Computed values

crystal & system & method & remark & result \\
\hline
non-crystalline Ga2O3 & Ga atom (bonded to 4 O and 1 H; to 5 O without the defect; 1.77 Å from the defect) at an O vacancy holding one H (charge +1; as H on metal; the missing O was bonded to 3 Ga; nearest metals Ga at 1.8 Å, Ga at 1.9 Å, Ga at 2.4 Å, Ga at 3.3 Å and Ga at 3.6 Å) & HSE06 on r2SCAN geometries & such values missed their lab check; a learned potential made the glass & quadrupole coupling C_Q of ⁷¹Ga 10.3 MHz \\
a-InGaZnO4 (low density, 5.53 g/cc) & Ga atom (bonded to 5 O at 1.89 to 2.01 Å), no defects, quench #6 & DFT-r2SCAN & such values missed their lab check; a learned potential made the glass & quadrupole coupling C_Q of ⁷¹Ga -7.7 MHz; field-gradient asymmetry η 0.88 \\
amorphous In-Ga-Zn oxide (In:Ga:Zn = 3:1:1) & Ga atom (bonded to 5 O at 1.84 to 2.20 Å), defect-free, quenched sample 2 & r2SCAN with semicore states & such values missed their lab check; a learned potential made the glass & quadrupole coupling C_Q of ⁷¹Ga 13.6 MHz \\
a-In–Ga–Zn–O with cation ratio In:Ga:Zn = 1:3:2 & Ga atom (bonded to 5 O; 3.82 Å from the defect) at an O vacancy holding two H (charge +2; as one H on metal and a hydroxyl; the missing O was bonded to 2 Ga and 1 Zn; nearest metals Ga at 1.9 Å, Ga at 2.0 Å, Zn at 2.9 Å, Ga at 3.3 Å and Ga at 3.3 Å) & HSE06 on r2SCAN geometries & such values missed their lab check; a learned potential made the glass & quadrupole coupling C_Q of ⁷¹Ga 25.9 MHz \\
a-In–Ga–Zn–O with cation ratio In:Ga:Zn = 2:1:1 & Ga atom (bonded to 4 O; 3.44 Å from the defect) at interstitial H (charge -1; as H on metal; nearest metals In at 1.9 Å, In at 1.9 Å, In at 2.9 Å, Zn at 3.3 Å and Ga at 3.4 Å) & HSE06 on r2SCAN geometries & such values missed their lab check; a learned potential made the glass; usually not the lowest form at this charge & quadrupole coupling C_Q of ⁷¹Ga 16.7 MHz \\